Computed values

Pd5Ag5Au2 [C2/m]
functional: r2SCAN
⟨V_Bader⟩(Pd): 16.2 Å^3
⟨V_Bader⟩(Ag): 15.4 Å^3
⟨V_Bader⟩(Au): 18.4 Å^3

La4ThP5 [I4/m]
functional: r²SCAN+rVV10
⟨V_Bader⟩(La): 22.3 Å^3
⟨V_Bader⟩(Th): 23.1 Å^3
⟨V_Bader⟩(P): 31.6 Å^3